{"formula": "NiSi64", "sg": "R-3m", "xc": "r²SCAN + SOC", "VB spin splitting [meV]": 0.00, "linear spin-splitting coefficient for holes [eV Å]": 0.00, "conduction-band spin splitting Δc [meV]": 0.00, "conduction-band spin-splitting constant α [eV Å]": 0.00}
{"formula": "K2VH2F8", "sg": "P21/c", "xc": "r²SCAN+U shifted to the HSE06 gap", "direct absorption onset at α = 1 μm⁻¹ [eV]": 6.23, "computed offset of the absorption onset above the band gap [eV]": 2.78, "direct absorption onset at α = 10 μm⁻¹ [eV]": 6.45, "direct absorption coefficient at 589 nm [per μm]": 0.00, "ideal solar cell efficiency η (thickness L = 0.5 μm, direct absorption) [%]": 0.2}
{"formula": "Lu4Ru7Ge6", "sg": "Im-3m", "xc": "DFT (r2SCAN)", "plasma frequency [eV]": 2.23, "RMS Fermi velocity [×10⁵ m/s]": 2.22, "ρ·λ [×10⁻¹⁶ Ω m²]": 25.2}
{"formula": "U2CeRb2S6", "sg": "C2/m, monoclinic", "xc": "r²SCAN+rVV10", "magnitude of ms(Ce) with SOC [μ_B]": 1.01, "magnitude of ms(U) with SOC [μ_B]": 2.12, "total spin mag. moment incl. SO coupling [μB per formula unit]": 5.75}
{"formula": "FeTa3N", "sg": "Cmcm, orthorhombic", "xc": "DFT (r2SCAN)", "average QTAIM charge of Ta [e]": 1.05, "average QTAIM charge of Fe [e]": -1.29, "average QTAIM charge of N [e]": -1.86}
{"formula": "ordered Mg0.2Cd0.8O", "sg": "I4/m, tetragonal", "xc": "DFT (r2SCAN)", "n(Cd 4d) per atom summed over filled states": 9.9, "normalized first moment of the occupied Cd 4d projected density of states about the VBM [eV]": -6.91, "n(O 2p) per atom summed over filled states": 5.3, "normalized first moment of the occupied O 2p projected density of states about the VBM [eV]": -2.27}
{"formula": "RhCeAs", "sg": "Pnma, orthorhombic", "xc": "DFT (r2SCAN)", "Pugh's ratio B/G": 3.30, "longitudinal elastic wave velocity (vl) [km/s]": 4.12, "transverse speed of sound [km/s]": 1.91, "average speed of sound [km/s]": 2.16, "Debye temperature TD [K]": 236, "minimal lattice thermal conductivity (k_min) [W/m-K]": 0.60}
{"formula": "IrSnTe", "sg": "P21/c, monoclinic", "xc": "r²SCAN shifted to the HSE06 gap", "computed offset of the absorption onset above the band gap [eV]": 0.33, "direct absorption onset at α = 10 μm⁻¹ [eV]": 1.52, "direct absorption coefficient at 589 nm [per μm]": 30, "ideal solar cell efficiency η (thickness L = 0.5 μm, direct absorption) [%]": 21.8}
{"formula": "Ba2YFeO6", "sg": "Fm-3m", "xc": "r²SCAN+U", "average QTAIM charge of Ba [e]": 1.57, "average QTAIM charge of Y [e]": 2.17, "average QTAIM charge of Fe [e]": 2.02, "average QTAIM charge of O [e]": -1.22}
{"formula": "Sn2CuZr", "sg": "P4/nmm, tetragonal", "xc": "DFT (r2SCAN)", "interband imaginary permittivity ε″ at 0.5 eV": 40, "interband imaginary permittivity ε″ at 0.75 eV": 29, "interband imaginary permittivity ε″ at 1 eV": 23, "interband imaginary permittivity ε″ at 1.25 eV": 18, "interband imaginary permittivity ε″ at 1.5 eV": 24, "interband imaginary permittivity ε″ at 2 eV": 25}
{"formula": "CdMg2SeS2", "sg": "Cmc21, orthorhombic", "xc": "r²SCAN + SOC", "spin-orbit split-off energy [eV]": 0.20, "VB spin splitting [meV]": 1, "linear spin-splitting coefficient for holes [eV Å]": 0.10, "conduction-band spin splitting Δc [meV]": 0.00}
{"formula": "RhY6Br10", "sg": "P-1, triclinic", "xc": "r²SCAN+rVV10", "Nv at 300 K [per cm³]": 5.1e+19, "splitting between the top valence band and the next same-spin band [eV]": 0.18, "energy separation between the spin-up and spin-down valence-band maxima [eV]": 0.07}
{"formula": "Mn5V4Hf", "sg": "P4/mmm, tetragonal", "xc": "DFT (r2SCAN)", "total magnetic moment per atom [μB per atom]": 0.36}
{"formula": "Mo2Ta5", "sg": "P-1, triclinic", "xc": "DFT (r2SCAN)", "total DOS at the Fermi energy calculated with SOC [per eV per atom]": 0.98}
{"formula": "Hf2FeRh", "sg": "P4/mmm", "xc": "DFT (r2SCAN)", "mean Hf Bader volume [Å3]": 13.8, "mean Fe Bader volume [Å3]": 17.1, "mean Rh Bader volume [Å3]": 21.5}
{"formula": "HfY2N3", "sg": "Immm, orthorhombic", "xc": "DFT (r2SCAN)", "DOS at EF [per eV per atom]": 0.18}
{"formula": "Hg2GeS4", "sg": "I-42m", "xc": "r²SCAN+rVV10", "hole effective mass in the ab plane [m_e]": 0.92, "hole effective mass along the c axis [m_e]": 0.89}
{"formula": "Bi2NiCe", "sg": "P4/nmm, tetragonal", "xc": "r²SCAN+rVV10", "magnitude of ms(Ce) with SOC [μ_B]": 0.95}
{"formula": "C16H12N2S3", "sg": "P-1, triclinic", "xc": "r²SCAN+rVV10", "splitting of the top two valence bands [eV]": 0.05}
{"formula": "SrPtAl9", "sg": "P63/mmc", "xc": "DFT (r2SCAN)", "electric field gradient (EFG) Vzz at strontium nuclei [×10²¹ V/m²]": -1.96, "electric field gradient asymmetry η at the strontium nucleus": 0.00, "unsigned quadrupole coupling constant (QCC) of Sr [MHz]": 14.4, "position of the highest-frequency peak in the strontium NQR spectrum [MHz]": 2.41}
{"formula": "Sn3SrSb4", "sg": "Pnma, orthorhombic", "xc": "r²SCAN+rVV10", "mean Sr Bader volume [Å3]": 20.1, "mean Sn Bader volume [Å3]": 29.8, "mean Sb Bader volume [Å3]": 36.8}
{"formula": "Ga4Pt2MgSr", "sg": "Amm2, orthorhombic", "xc": "DFT (r2SCAN)", "formation energy from the elements [eV per atom]": -0.67}
{"formula": "Li2GeO3 (lithium metagermanate)", "sg": "C2/m, monoclinic", "xc": "DFT (r2SCAN)", "dNN(Ge–O) [Å]": 1.90, "dNN(Li–O) [Å]": 2.01}
{"formula": "AlPtTa2", "sg": "Immm, orthorhombic", "xc": "DFT (r2SCAN)", "average QTAIM charge of Ta [e]": 0.54, "average QTAIM charge of Pt [e]": -2.29, "average QTAIM charge of Al [e]": 1.22}
{"formula": "RuIr2", "sg": "P-3m1", "xc": "DFT (r2SCAN)", "interband ε2 averaged over 800–2500 nm": 66}
{"formula": "Ni2CuSn", "sg": "Pmmn", "xc": "DFT (r2SCAN)", "electric field gradient (EFG) Vzz at nickel nuclei [×10²¹ V/m²]": -0.62, "electric field gradient asymmetry η at the nickel nucleus": 0.97, "unsigned quadrupole coupling constant (QCC) of Ni [MHz]": 2.45, "position of the highest-frequency peak in the nickel NQR spectrum [MHz]": 1.40, "electric field gradient (EFG) Vzz at copper nuclei [×10²¹ V/m²]": 0.94, "electric field gradient asymmetry η at the copper nucleus": 0.20}
{"formula": "orthorhombic Cu6La", "xc": "DFT (r2SCAN)", "shortest Cu–Cu distance [Å]": 2.45, "dNN(La–Cu) [Å]": 2.91}
{"formula": "Au3PdY4", "sg": "Pmm2, orthorhombic", "xc": "DFT (r2SCAN)", "reflectance (λ = 450 nm) [%]": 44, "reflectance (λ = 550 nm) [%]": 54, "reflectance (λ = 633 nm) [%]": 60, "reflectance (λ = 650 nm) [%]": 61}
{"formula": "TcLi2O4", "sg": "I-42d, tetragonal", "xc": "DFT (r2SCAN)", "m(Tc) [μ_B]": 0.41, "m(O) [μ_B]": 0.06}
{"formula": "CuTa2O6 (copper(II) tantalate)", "sg": "Immm, orthorhombic", "xc": "hybrid DFT (HSE06)", "computed E_gap [eV]": 3.35, "experiment": "CuTa2O6 (phase not stated): band gap 2.4 eV"}
{"formula": "CuLaBaTe3", "sg": "P21/m, monoclinic", "xc": "r²SCAN+rVV10 shifted to the HSE06 gap", "computed offset of the absorption onset above the band gap [eV]": 0.87, "direct absorption onset at α = 10 μm⁻¹ [eV]": 2.61, "direct absorption coefficient at 589 nm [per μm]": 1.3, "ideal solar cell efficiency η (thickness L = 0.5 μm, direct absorption) [%]": 14.8}
{"formula": "NiHo2Ge6", "sg": "Amm2, orthorhombic", "xc": "DFT (r2SCAN)", "n(Ho 5d) per atom summed over filled states": 2.3, "holmium 5d band centre (filled states only, Fermi level at zero) [eV]": -2.93, "n(Ni 3d) per atom summed over filled states": 8.9, "nickel 3d band centre (filled states only, Fermi level at zero) [eV]": -2.53, "n(Ge 4s) per atom summed over filled states": 1.4, "germanium 4s band centre (filled states only, Fermi level at zero) [eV]": -8.76}